First-principles data

When 3C-SiC:O (F-43m, [O] = 1.5×10²¹ cm⁻³, 3.12% of C sites) (without spin-orbit coupling, r2SCAN cell size and shape kept as before doping, periodically spaced neutral dopants, local point group 3m) is calculated with TASK on r2SCAN geometries (remark: not checked against measurements; another form is close in energy, and other methods may prefer it), the penetration of the Fermi level into the rigid conduction band of the undoped host filled with as many electrons is 1.031 eV and the rigid-band DOS at EF of the host at the same n-type carrier concentration is 5.2e+21 per eV per cm³.